Computed values

Formula	Symmetry	Functional	Remark	Bulk over shear modulus	Longitudinal sound speed [km/s]	Transverse sound speed [km/s]	Mean sound speed [km/s]	Debye temperature [K]	Minimum lattice thermal conductivity [W/(m K)]
Y2Zn6Ge3	P-62m	r²SCAN	metallic, and in good metals electrons carry most of the heat	1.60	4.94	2.88	3.20	364	0.87
CrMn2CuN	P-4m2	r²SCAN	metallic, and in good metals electrons carry most of the heat	1.57	6.04	3.55	3.93	510	1.4